Computed values

ScNbAlGaSb2 (space group Cm) by GGA-PBE (remark: doubtful: it includes the strain energy of another functional's geometry) => energy of mixing from ScNbGa2Sb2 and ScNbAl2Sb2 in the Amm2 structure 2.199 meV/atom